* O interstitial defect in amorphous InGaZnO4, cooling rate = 270 K/ps, at a site where it rests at charge 0 as a peroxide ion, with O bonded to Zn at 2.00 Å, In at 2.09 Å, and O bonded to In at 2.12 Å, Zn at 2.27 Å, Zn at 2.32 Å: HSE06 (relaxed in HSE06) (remark: a learned potential made the glass; not checked against measurements, and a related check on crystals missed; the RPA puts such levels lower in energy; one site in one model; includes a lasting rearrangement of the glass) (2-/0) thermodynamic transition level below the conduction band edge 1.13 eV